scandium niobate (C2/c, No. 15) by HSE06 → electronic part of the relative permittivity (ε<sub>el</sub>) 4.77, n 2.18, n<sub>max</sub> − n<sub>min</sub> 0.143, below-gap reflectance 0.138, α<sub>e</sub> 8.75 Å³ per formula unit